Calculated properties

We ran detailed balance with unit sticking on RPBE//rev-vdW-DF2 on ring-closed C(C(CH2)(CH3))CHCHC(CH3)CHCH adsorbed on ruthenium (10-15) (remark: the same calculation in rev-vdW-DF2 missed its lab check on binding energies) and found that its log10 k_des (s⁻¹) at 200 °C is 1.9, its log10 k_des (s⁻¹) at 300 °C is 5.0 and its log10 k_des (s⁻¹) at 400 °C is 7.2.
When Ni(Me-amd)2 adsorbed on Ni/Si-terminated NiSi(111) (Me-amd: N,N'-dimethylacetamidinate) is calculated with detailed balance with unit sticking on rev-vdW-DF2 (remark: this method missed its lab check on binding energies), the log10 k_des (s⁻¹) at 200 °C is -28.4, the log10 k_des (s⁻¹) at 300 °C is -19.6 and the log10 k_des (s⁻¹) at 400 °C is -13.4.
We ran detailed balance with unit sticking on rev-vdW-DF2 on the CH(CH2CH3)CH2CH2CH2CH2 ring adsorbed on Ni(111) (remark: this method missed its lab check on binding energies) and found that its log10 k_des (s⁻¹) at 200 °C is 8.9, its log10 k_des (s⁻¹) at 300 °C is 10.3 and its log10 k_des (s⁻¹) at 400 °C is 11.2.
We ran detailed balance with unit sticking on optB88-vdW//rev-vdW-DF2 on CH2NH on the Mo/Si-terminated (110) surface of tetragonal MoSi2 (remark: the same calculation in rev-vdW-DF2 missed its lab check on binding energies) and found that its log10 k_des (s⁻¹) at 200 °C is -3.5, its log10 k_des (s⁻¹) at 300 °C is 0.2 and its log10 k_des (s⁻¹) at 400 °C is 2.8.
When CH3I on the Si-terminated (10-12) surface of NbSi2 is calculated with detailed balance with unit sticking on rev-vdW-DF2 (remark: this method missed its lab check on binding energies), the log10 k_des (s⁻¹) at 200 °C is 8.5, the log10 k_des (s⁻¹) at 300 °C is 9.6 and the log10 k_des (s⁻¹) at 400 °C is 10.4.
When cod adsorbed on Si-terminated IrSi(011) (axes b < a < c) (cod: 1,5-cyclooctadiene) is calculated with detailed balance with unit sticking on r²SCAN+rVV10//rev-vdW-DF2 (remark: the same calculation in rev-vdW-DF2 missed its lab check on binding energies), the log10 k_des (s⁻¹) at 200 °C is -4.9, the log10 k_des (s⁻¹) at 300 °C is -0.6 and the log10 k_des (s⁻¹) at 400 °C is 2.4.
When HBr on the Si-terminated (110) surface of Mo3Si is calculated with detailed balance with unit sticking on r²SCAN+rVV10//rev-vdW-DF2 (remark: the same calculation in rev-vdW-DF2 missed its lab check on binding energies; some starts fell apart, so it may be short-lived), the log10 k_des (s⁻¹) at 200 °C is 10.9, the log10 k_des (s⁻¹) at 300 °C is 11.5 and the log10 k_des (s⁻¹) at 400 °C is 11.9.
We ran detailed balance with unit sticking on RPBE//rev-vdW-DF2 on adsorbed CF2O on Mo(110) (remark: the same calculation in rev-vdW-DF2 missed its lab check on binding energies; some starts fell apart, so it may be short-lived) and found that its log10 k_des (s⁻¹) at 200 °C is 11.6, its log10 k_des (s⁻¹) at 300 °C is 12.4 and its log10 k_des (s⁻¹) at 400 °C is 13.0.
When AlH3(N(CH3)3) adsorption on Al-terminated Al3Ti(110) is calculated with detailed balance with unit sticking on rev-vdW-DF2 (remark: this method missed its lab check on binding energies), the log10 k_des (s⁻¹) at 200 °C is 2.7, the log10 k_des (s⁻¹) at 300 °C is 5.3 and the log10 k_des (s⁻¹) at 400 °C is 7.1.
We ran detailed balance with unit sticking on r²SCAN+rVV10//rev-vdW-DF2 on HI adsorbed on Rh(111) (remark: the same calculation in rev-vdW-DF2 missed its lab check on binding energies; some starts fell apart, so it may be short-lived; the slab's lower magnetic state isn't used) and found that its log10 k_des (s⁻¹) at 200 °C is 5.3, its log10 k_des (s⁻¹) at 300 °C is 6.9 and its log10 k_des (s⁻¹) at 400 °C is 7.9.
We ran detailed balance with unit sticking on rev-vdW-DF2 on the CH(CH2CH3)CH2CH2CH2CH2 ring adsorbed on Ir(211) (remark: this method missed its lab check on binding energies) and found that its log10 k_des (s⁻¹) at 200 °C is 6.1, its log10 k_des (s⁻¹) at 300 °C is 8.0 and its log10 k_des (s⁻¹) at 400 °C is 9.3.
When adsorbed RhF4 on the Si-terminated (011) surface of MnP-type RhSi (axis convention b < a < c) is calculated with detailed balance with unit sticking on r²SCAN+rVV10//rev-vdW-DF2 (remark: the same calculation in rev-vdW-DF2 missed its lab check on binding energies), the log10 k_des (s⁻¹) at 200 °C is -49.0, the log10 k_des (s⁻¹) at 300 °C is -37.4 and the log10 k_des (s⁻¹) at 400 °C is -29.2.
When TiBr4* on TiSi2(131) (C54 phase, Si/Ti termination, cell with a < b < c) is calculated with detailed balance with unit sticking on r²SCAN+rVV10//rev-vdW-DF2 (remark: the same calculation in rev-vdW-DF2 missed its lab check on binding energies; some starts fell apart, so it may be short-lived), the log10 k_des (s⁻¹) at 200 °C is -22.0, the log10 k_des (s⁻¹) at 300 °C is -15.2 and the log10 k_des (s⁻¹) at 400 °C is -10.4.
We ran detailed balance with unit sticking on r²SCAN+rVV10//rev-vdW-DF2 on adsorbed C2H4 on the Si-terminated (011) facet of PtSi (axes chosen so that b < a < c) (remark: the same calculation in rev-vdW-DF2 missed its lab check on binding energies) and found that its log10 k_des (s⁻¹) at 200 °C is -4.9, its log10 k_des (s⁻¹) at 300 °C is -1.1 and its log10 k_des (s⁻¹) at 400 °C is 1.6.
We ran detailed balance with unit sticking on RPBE//rev-vdW-DF2 on the AlH2(CH2CHCH2) adsorbate on the Al/Ni-terminated NiAl(110) facet (remark: the same calculation in rev-vdW-DF2 missed its lab check on binding energies) and found that its log10 k_des (s⁻¹) at 200 °C is 4.7, its log10 k_des (s⁻¹) at 300 °C is 6.9 and its log10 k_des (s⁻¹) at 400 °C is 8.4.
We ran detailed balance with unit sticking on RPBE//rev-vdW-DF2 on the cyclo-CH(SiH3)CHCHCHCH adsorption structure on CoSi(100) with Co/Si surface termination (remark: the same calculation in rev-vdW-DF2 missed its lab check on binding energies; some starts fell apart, so it may be short-lived) and found that its log10 k_des (s⁻¹) at 200 °C is 11.1, its log10 k_des (s⁻¹) at 300 °C is 12.4 and its log10 k_des (s⁻¹) at 400 °C is 13.2.